Calculated properties

When Ru/Si-terminated CsCl-type RuSi(110) precovered with 14.4 Si per nm², with Ru(CO)4 adsorbed (supercell area of 0.97 nm²) is calculated with rev-vdW-DF2 (remark: an adsorbed state may be short-lived), the shortest Ru–Si bond length between adsorbate and surface is 2.44 angstrom, the shortest C–Si bond length between adsorbate and surface is 2.08 angstrom, the longest intra-adsorbate Ru-C bond length is 2.14 angstrom and the longest intra-adsorbate C-O bond length is 1.20 angstrom.
When mode I cleavage on (001) in Ag3Sn in Pmmn (D0a structure, axes b < c < a, cleaved between planes 1.75 Å apart, mixed Ag/Sn termination on both surfaces) is calculated with PBEsol on rescaled r²SCAN geometries (remark: not checked against measurements), the Griffith work of fracture after relaxation in a 1×1 in-plane cell (both fracture surfaces together) is 1.583 J/m², the rigid W_sep (both faces together, unrelaxed) is 1.622 J/m² and the ideal cleavage strength (rigid separation, estimated at the opening where the r2SCAN stress peaks) is 10.5 GPa.
We ran r²SCAN+rVV10 on polar orthorhombic (Pca21) HfO2 with Y on 6.25% of the cation sites and compensating vacancies on 1.56% of the O sites ((001) film at -2% biaxial strain, one quasi-random Hf30Y2O63 cell, uniform polarization reversal through the tetragonal structure) and found that its cell volume per cation at the saddle point is 32.55 Å³ and its computed band-gap energy (at the transition state) is 4.31 eV.
When CH2N(ads) on NiAl(100) with Al termination is calculated with optB88-vdW//rev-vdW-DF2 (remark: the same calculation in rev-vdW-DF2 missed its lab check), the ΔE_form with CH4, NH3 and H2 gases as the energy reference is 0.29 eV.
When the reaction SiCl3* → SiCl2* + Cl* on Ni-terminated δ-Ni2Si(100) (axes b < a < c) precovered with 13.4 Si per nm² (1.05 nm² cell) is calculated with RPBE//rev-vdW-DF2 (remark: not checked against measurements; the surface itself rearranges; the layer rearranges into a higher form than its reference, and a lower one may exist), the ΔEr (each adsorbed species calculated separately) is -0.47 eV.
When gaseous SbCl3(OMe2) (name: trichloro(dimethyl ether)antimony) is calculated with binary-encounter-Bethe (BEB) theory on G0W0 levels//ωB97X-D3(BJ) (remark: not checked against measurements), the electron energy at which the ionization cross section peaks is 69 eV.
We ran optB88-vdW on rev-vdW-DF2 geometries on an ordered monolayer of the carboxylic acid C11H5F17O2 (R-COOH → RCOO* + ½ H2, R = 1H,1H,2H,2H-perfluorodecyl) on bare Ir(111) (remark: not checked against measurements; a thicker slab probably binds a little more strongly; a small difference, which magnifies errors) and found that its reaction energy per additional molecule as coverage goes from 2.24 to 2.62 nm⁻² (negative if favourable) is -2.7 eV and its reaction energy per additional molecule as coverage goes from 2.62 to 3.14 nm⁻² (negative if favourable) is -2.2 eV.
When a Si atom (in H2ISi; bonded to 2 H and I, and to O of the surface) of reacted SiH2I2 (split into H2ISi (on La and O) and I (on La)) on bare h-La2O3(0001) (coverage 0.83 × 10¹⁴ cm⁻²) is calculated with HSE06 ΔSCF on r²SCAN+rVV10 geometries (remark: its lab check passed, but had no case like this; other products may be lower; a little less sure, as it converged slowly), the binding energy Eb of the silicon 2p3/2 level with respect to the vacuum level of the surface without adsorbates (calibrated to one measured line) is 106.45 eV.
When a single Nb adatom at a close-packed step of V(110) is calculated with transition-state theory on PBEsol (remark: the same calculation in r2SCAN+rVV10 missed its lab check on barriers), the intralayer hop rate per path on the terrace, 25 °C is 8.5e+09 s⁻¹, the intralayer hop rate per path on the terrace, 100 °C is 2.5e+10 s⁻¹ and the intralayer hop rate per path on the terrace, 250 °C is 8.8e+10 s⁻¹.
We ran r²SCAN+rVV10 on a surface Cu atom (bonded to 9 Cu, and to Nb of the adsorbate; level with the adsorbate-free surface's top heavy atom) beside intact adsorbed NbF5 on clean Cu(111) surface (coverage 1.14 × 10¹⁴ cm⁻²) and found that its Cu-Cu bond length (min) is 2.48 angstrom, its largest bonded Cu–Cu distance is 2.53 angstrom and its interatomic distance of the Cu-Nb bond (substrate to adsorbate) is 3.06 angstrom.
We ran rev-vdW-DF2 on an isolated Bi adatom on the bare MgO(100) surface (remark: the same calculation in r2SCAN+rVV10 missed its lab check on barriers; the search for paths was incomplete; a saddle lies slightly off the traced path; the saddle is unconfirmed; assumes that the spin changes freely along the path) and found that its surface migration energy by the hopping mechanism, easiest direction is 0.225 eV.
When Pt replacing Cd in greenockite (CdS) is calculated with DD-RSH-CAM, the photoluminescence linewidth at 300 K for recombination of a conduction-band electron with the defect in charge state +1 is 0.36 eV.